DFT results

## In-Ga-O in the amorphous phase (In:Ga at. ratio 1:5), Ga atom (bonded to 4 O at 1.82 to 1.88 Å), defect-free, quenched sample 6
HSE06 on r²SCAN geometries results
remark: such values missed their lab check; a learned potential made the glass; the sign means little, as η is near 1
⁷¹Ga quadrupolar coupling constant C_Q: -13.3 MHz

## NH$_2$/H-terminated Si(100)-(2×1) (one of each per dimer, all NH$_2$ on one side of the row), etch step (*Si)2(*SiH)Si(NH2) + HCl(g) → (*Si)2SiCl(NH2) + *SiH2 (HCl breaking the Si-Si dimer bond), 1.18 nm² cell
HSE06-D3(BJ)//r²SCAN+rVV10 with a ωB97M-V cluster correction results
remark: not checked against measurements
energy of reaction (infinitely separated reactants to product): -1.22 eV

## Ga-Zn-O in the amorphous phase (Ga:Zn at. ratio 2:1), H atom (of a hydroxyl; nearest O at 1.005 and 1.60 Å; its O has Ga at 1.86 Å (which has 3 O), Zn at 2.05 Å (4 O)) at an O vacancy holding two H (charge +2; as one H on metal and a hydroxyl; the missing O was bonded to 2 Ga and 2 Zn; nearest metals Ga at 1.7 Å, Ga at 2.3 Å, Zn at 2.4 Å, Zn at 2.5 Å and Ga at 3.5 Å)
HSE06 on r²SCAN geometries results
remark: such values missed their lab check, which had only other elements; a learned potential made the glass
nuclear quadrupole coupling constant C_Q of ²H: 0.179 MHz
EFG tensor asymmetry: 0.12

## wurtzite GaN (P6$_3$mc), substitutional Mg impurity at the Ga site next to a missing Ga atom, net spin 2 μB at charge -2 and 1 μB at charge -3
HISS results
remark: the pair isn't bound at some charges; such values missed their lab check
emission FWHM at 0 K for electron capture in charge state -2: 0.45 eV
PL band width W(0 K) for hole capture by the -3 state: 0.43 eV

## a-In–Ga–Zn–O with cation ratio In:Ga:Zn = 10:1:1, O vacancy holding one H (charge 0; as H on metal; the missing O was bonded to 2 In and 1 Ga; nearest metals In at 2.1 Å, Ga at 2.2 Å, In at 2.4 Å, Zn at 3.8 Å and In at 3.9 Å)
HSE results
remark: not checked against measurements; a learned potential made the glass; it may ionize in a larger cell
ΔE vs. the mean of the q+1 and q−1 charge states (state q never stable if ΔE > 0): 1.29 eV

## β-Si$_3$N$_4$ (P6$_3$/m), missing N atom next to the H interstitial, on the N site with 3 Si neighbours at a mean 1.73 Å, net spin 0 μB at charge +2 and 1 μB at charge +1
r²SCAN results
remark: one charge is never the lowest (negative U); this method missed its lab check
(+1/+2) charge transition level above the VBM: 1.61 eV
(+1/+2) charge transition level below the CBM: 3.37 eV

## amorphous SrTiO3, reaction Ti-O + NH3 → Ti-NH2 + H-O of one molecule with one Ti-O bond, at one 1.77 Å bond picked for a low transition state, with the attacked Ti bonded to 5 O, and the leaving O to 1 Ti and 3 Sr at angles of 91°, 100° and 147° to the bond
transition-state theory on r²SCAN+rVV10 results
remark: not checked against measurements; a learned potential made the glass; other bonds change too; may be several orders of magnitude too high; the search is unsure in glasses with a metal; includes the molecule's move from another atom, where it may react more easily; the attacked bond doesn't fully break; no tunnelling or back reaction
common logarithm of the rate constant in s⁻¹ at T = 25 °C, given a molecule neighboring the bond: 10.0

## wurtzite ZnO, substitutional Cu impurity at the Zn site next to a missing O atom, charge 0, spin 1/2, about Cs symmetry, nucleus: Zn with 4 O at 1.96 to 2.00 Å, 3.19 Å from the atom with the most spin
DD-PBE0 on HSE06 geometries results
remark: this charge is never the stable one; the isotropic part lacks core polarization
a$_{iso}$(⁶⁷Zn): -1.45 MHz
b(⁶⁷Zn) (hyperfine convention A∥ = a + 2b): -0.41 MHz